| Formula | Space group | Functional | Result |
|---|---|---|---|
| KPdHCl6 | P-1 | HSE06 | theoretical smallest direct gap 2.23 eV; theoretical E$_g$^SOC 2.15 eV |
| RaICl | Pnma | r2SCAN+rVV10 | theoretical smallest direct gap 4.32 eV; theoretical E$_g$^SOC 4.07 eV |
| RbSrMnBr$_5$ | C2/c | r2SCAN+U+rVV10 | theoretical smallest direct gap 4.26 eV |
| MgN$_2$I$_2$ | C2/m | HSE06 | theoretical smallest direct gap 5.06 eV; theoretical E$_g$^SOC 4.18 eV; theoretical minimum direct band gap with spin-orbit coupling 4.82 eV |
| KTcBr$_5$ | P-1 | HSE06 | theoretical smallest direct gap 1.83 eV |
| HgNi$_2$F$_6$ | P-31m | HSE06 | theoretical smallest direct gap 3.78 eV; theoretical E$_g$^SOC 3.64 eV |
| Mg$_2$SnI$_6$ | C2/m | HSE06 | theoretical smallest direct gap 3.18 eV; theoretical E$_g$^SOC 2.85 eV; theoretical minimum direct band gap with spin-orbit coupling 2.94 eV |
| Gd3NbO7 | Cmcm | HSE06 | theoretical smallest direct gap 4.23 eV |